Calculated properties

| compound | symmetry | case | theory | remark | result |
|---|---|---|---|---|---|
| O vacancy with one H inside, in amorphous InSnO (cation ratio In:Sn = 5:1) | - | site-averaged value | DD-PBE0 | a learned potential made the glass; not checked against measurements | reaction energy per H atom for vacancy filling by H2 gas (negative if favourable), vacancy charge 0 empty and +1 filled, E_F at the conduction band minimum -0.66 eV; reaction energy per H atom for vacancy filling by H2 gas (negative if favourable), vacancy charge +2 empty and +1 filled, E_F at the conduction band minimum 0.12 eV |
| Al(C2H5)3 on Al/Rh-terminated RhAl(110) with 5.9 preadsorbed Cl atoms/nm² | - | A = 1.01 nm² | optB88-vdW//rev-vdW-DF2 | the same calculation in rev-vdW-DF2 missed its lab check on clean surfaces; the layer rearranges into a higher form than its reference, and a lower one may exist; it may split as it lands | adsorption energy E_ads (negative = bound) -1.20 eV |
| hexagonal BN | - | Si_B, at the measured lattice, charge 0, spin 1/2, about C3v symmetry, nucleus: B with 3 N at 1.45 Å, 3.28 Å from the atom with the most spin, mean of 3 alike | PBEsol on HSE06 geometries | - | isotropic component of the boron-11 hyperfine interaction -0.97 MHz; A_dip(¹¹B) (A∥ = A_iso + 2A_dip) 1.02 MHz; ¹¹B quadrupolar coupling constant C_Q 3.46 MHz; integrated spin magnetization in the atom's Voronoi volume 0.015 electrons |
| Ru2Al3 | I4/mmm | - | PBEsol + non-self-consistent spin-orbit coupling on rescaled r2SCAN geometries | not checked against measurements | ballistic conductance per cross-sectional area of the bulk crystal for [100] transport at 300 K 0.491 ×10¹⁵ S/m² |
| 2H-MoSe2 | - | Er_Mo, atoms exchanged with reservoirs of the pure elements | HSE06 hybrid DFT | a hybrid suits this metal reservoir poorly; the guest's 4f shell is frozen; not checked against measurements | formation energy with the Fermi level at midgap -0.05 eV; favored charge state for the Fermi level at the gap center -1 e; ΔE_f(q = 0) with the Fermi energy at the VBM 0.37 eV; ΔE_f(q = -1) with the Fermi energy at the VBM 0.66 eV; ΔE_f(q = -2) with the Fermi energy at the VBM 1.42 eV; ΔE_f(q = -3) with the Fermi energy at the VBM 2.78 eV |
| isolated Co adatom on Mo(110) whose top layer contains Mg at a fraction of 1/4 | - | - | r2SCAN+rVV10 | this method missed its lab check on metal adatoms; functionals disagree on its spin; the added element's arrangement is assumed | adatom adsorption energy, E_ads = E(slab+atom) − E(slab) − E(atom) -4.348 eV |
| Si-Si bond-breaking attack of HF2⁻(aq) on the SiF3-SiH(SiH3)2 cluster model of silicon | - | 3 added explicit waters, c(etchant) = 1 mol/L, along the associative path | ωB97M-V/SMD//B3LYP-D4 | this method missed its lab check; the change with temperature is unreliable | free energy of activation ΔG_act (80 °C, max. rise from reactants or any prior minimum) 46.4 kJ mol⁻¹; decadic logarithm of the Eyring–Polanyi rate per bond in s⁻¹ at 80 °C with etchant at 1 mol dm⁻³ 6.0 |
| parallel bilayer of MoSi2N4 in AbBcBbA AbBcBbA stacking | - | biaxially strained by +2%, stacking written from the bottom layer up, anion sites capitalized | optB86b-vdW | not checked against measurements | energy vs. the AbBcBbA BcCaCcB stacking 65.99 meV per unit cell; d_int (distance between the layers' facing atomic planes) 3.498 Å |
| aqueous cleavage of the Si-O bond of Si(CH2NH2)(OH)2-OSiH3 (a cluster model of a low-k film or a silane's monolayer) by OH⁻ | - | 3 added explicit waters, c(etchant) = 1 mol/L, along the associative path | PBE0-D3(BJ)/SMD//B3LYP-D4 | this method missed its lab check | ΔG_RC relative to isolated reactants (T = 25 °C) -21.4 kJ mol⁻¹; G_rel of the Si–O bond-forming, H-transfer transition state TS1 (25 °C, zero at separated reactants) 43.1 kJ mol⁻¹; free energy ΔG of the reaction intermediate referenced to infinitely separated reactants (adduct, 25 °C) 12.5 kJ mol⁻¹; free energy of the second transition state (Si–O bond breaking) relative to the isolated reactants at 25 °C 29.1 kJ mol⁻¹; G(product complex) − G(separated reactants) at 25 °C -16.3 kJ mol⁻¹ |
| Cl-terminated m-HfO2(-111) (9.2 Cl nm⁻²) | - | reaction Hf(NH2)2* + Cl* + NH3(g) → Hf(NH2)3* + HCl(g) at a top Hf atom (originally bonded to 4 O and 3 Cl), cell area 1.31 nm² | HSE06-D3(BJ)//r2SCAN+rVV10 | not checked against measurements; includes the strain of a crowded layer; may include a rearrangement of the surface | ΔE_rxn for the ligand-uptake step 0.37 eV |
| gas-phase dissociative electron attachment e⁻ + ZrPh(OMe)3 → Zr(OMe)3⁻ + Ph | - | - | B2GP-PLYP-D3(BJ)//ωB97X-D3(BJ) | not checked against measurements | thermodynamic threshold energy at 0 K 3.33 eV |
| IrSi | Pnma | vacancy-assisted Hf migration, Ir-site species + V_Ir pair, cell setting with b < a < c | optB86b-vdW on r2SCAN geometries | the same calculation in r2SCAN missed its lab check | activation energy for diffusion with a frozen-in vacancy concentration 2.38 eV |